With r2SCAN, we obtain for KSbO3 (R-3) a high-frequency dielectric constant ε_∞ (r2SCAN) of 3.02.